Calculated properties

Q: What does vdW-DF-cx give for W2SeTe3 (space group P-6m2) (P3m1 ordering, 0% unlike pairs) (remark: doubtful: it includes the strain energy of another functional's geometry)?
A: The energy per atom referenced to the P3m1-ordered phase with 7% unlike pairs is 2.250 meV per atom.